We ran r2SCAN+rVV10 on a freestanding (101)-oriented monoclinic ZrO₂ (P21/c) thin film with a thickness of 3 cation layers (pristine surface) (remark: this method missed its lab check; it may have no barrier to the lower form; only metastable) and found that its change from the bulk in the spacing between cation layers 1 and 2 (counted from the surface, mean of both faces) is -6.9 %.
When an unsupported (111) nanosheet comprising 4 cationic layers of c-HfO₂ (Fm-3m) (adsorbate-free, no symmetry breaking allowed) is calculated with r2SCAN+rVV10 (remark: this method missed its lab check; keeps its phase only while its symmetry is held), the change from the bulk in the spacing between cation layers 1 and 2 (counted from the surface, mean of both faces) is -1.6 % and the change from the bulk in the spacing between cation layers 2 and 3 (counted from the surface, mean of both faces) is 0.8 %.
When a free-standing (110) film of 8 cation layers cut from monoclinic (P21/c) Hf0.5Zr0.5O2 (Hf and Zr in alternate planes, with 3 × (O replaced by 2 F) on each face per 38 Å² cell) is calculated with r2SCAN+rVV10 (remark: not checked against measurements), the change from the bulk in the spacing between cation layers 1 and 2 (counted from the face with the higher vacuum level) is 6.5 %, the change from the bulk in the spacing between cation layers 2 and 3 (counted from the face with the higher vacuum level) is -0.4 %, the change from the bulk in the spacing between cation layers 3 and 4 (counted from the face with the higher vacuum level) is 1.0 %, the change from the bulk in the spacing between cation layers 4 and 5 (counted from the face with the higher vacuum level) is -0.2 %, the change from the bulk in the spacing between cation layers 5 and 6 (counted from the face with the higher vacuum level) is 0.4 % and the change from the bulk in the spacing between cation layers 6 and 7 (counted from the face with the higher vacuum level) is 0.2 %.